Calculated properties

| formula | system | method | remark | relaxed vertical depth of the Xe left in or on the host, below its highest atom, negative above [Å] | distance from the Xe that stays to the nearest Si atom (after relaxing) [Å] | post-relaxation number of broken bonds between the remaining slab atoms | number of bonds formed in the slab between the remaining atoms after relaxation |
|---|---|---|---|---|---|---|---|
| chlorine-terminated silicon (100) in the 2×1 reconstruction (one Cl at each end of every dimer) | one impact of a neutral 25 eV Xe atom, along the normal, straight-in line passing 1.91 Å from Si (z = −1.2 Å) and 0.14 Å from Si (z = −2.5 Å), z from the top, slab at 0 K | r2SCAN molecular dynamics | not checked against measurements; not converged with the k-mesh; a longer run might end differently; one trajectory, not a mean | 0.7 | 2.70 | 2 | 1 |